Computed values

triclinic In$_{2}$Si$_{2}$S$_{3}$O$_{3}$ [P1, #1], -1% axial strain in the [001] direction by HSE → lattice parameter a 5.544 Å, b-axis length 5.735 Å, length of lattice vector c 6.091 Å, density ρ 4.163 g/cm^3, average nearest-neighbor distance 1.909 Å, distance from silicon to the closest atom in its first coordination shell 1.627 Å
rhombohedral GaCuCaBa [R3m, #160] by GGA-PBEsol → cell volume per atom 31.0 Å^3/atom
AgCuAl2Se4 [I-42m] by BEEF-vdW → compression modulus 55 GPa
tetragonal Ta$_{2}$BaP$_{2}$ [I4/mmm, #139], keeping the BaV$_{2}$P$_{2}$ lattice by r2SCAN+SOC → density of states N(E) averaged over approximately E$_{F}$ ± 0.2 eV 0.363 states/eV per atom
rhombohedral CdMgLi$_{2}$N$_{2}$ [R3m, #160] by optB88-vdW → cell volume per atom 11.8 Å^3/atom
tetragonal AlIn$_{2}$PSb$_{2}$ [I$\bar{4}$m2, #119] by rSCAN → heat of formation -0.26 eV per atom
hexagonal Cu$_{2}$Hf [P6/mmm, #191], (0001)-plane biaxial strain: +1.5% by r²SCAN → density of states N(E) averaged over approximately E$_{F}$ ± 0.2 eV 0.467 states/eV per atom, average Fermi velocity 4.624 10⁵ m/s, average in-plane stress (tensile positive) 3.701 GPa
Al5P2Sb3 [C2] by GW (G0W0 from r2SCAN) → theoretical band-gap energy 1.92 eV
GeSiC2 [R3m], at 10 GPa by HSE → theoretical band-gap energy 1.02 eV
ScNbS4 [P2/c] by AM05 (remark: doubtful: the gap is so narrow that the bands may be inverted) → direction-averaged hole mass m$_{h}$ (harmonic mean) 0.178 m_0
K2HfI6 [R-3] by vdW-DF (remark: doubtful) → CBM effective mass 1.56 m_0
cubic NiAu [Pm$\bar{3}$m, #221] by PET-OMat-S (machine-learned potential) (remark: without LO-TO splitting) → highest phonon wavenumber at q = 0 (without LO–TO splitting) 196 cm-1
orthorhombic Ga$_{2}$MgSiN$_{4}$ [Pmm2, #25] by r²SCAN → density ρ 4.646 g/cm^3, average nearest-neighbor distance 1.825 Å, lattice parameter a 3.119 Å, b-axis length 6.444 Å, length of lattice vector c 4.408 Å, average nearest-neighbor distance at the 4-coordinate Si site 1.784 Å
cubic SnAuPdZr [F$\bar{4}$3m, #216], keeping the ZrPdCuSn lattice by r²SCAN (remark: doubtful) → average Fermi velocity 7.246 10⁵ m/s
Ca2InCuP2 [P-6m2] by r²SCAN (remark: without LO-TO splitting) → highest phonon wavenumber at q = 0 (without LO–TO splitting) 352 cm-1
zinc-blende Si$_{0.5}$Ge$_{0.5}$ [F$\bar{4}$3m, #216], +2.25% axial strain in the [110] direction by mBEEF → theoretical direct band gap 2.069 eV